Computed values

| compound | system | functional | remark | stable charge with the Fermi level at the VBM of amorphous InGaZnO4 [e] | stable charge with the Fermi level at the CBM of amorphous InGaZnO4 [e] |
|---|---|---|---|---|---|
| aluminum substituting for gallium near the interface of amorphous Al₂O₃ on amorphous InGaZnO₄ | 2.2 Å into the amorphous InGaZnO4 from interface 1 | HISS | one site in one model; shallow levels aren't counted; includes a wider rearrangement of the stack | 2 | 0.00 |
| O vacancy near the amorphous SiO₂/amorphous InGaZnO₄ interface | 1.2 Å into the amorphous InGaZnO4 from interface 2 | HISS | one site in one model; shallow levels aren't counted; includes a wider rearrangement of the stack; a lower structure may be missing | 2 | 0.00 |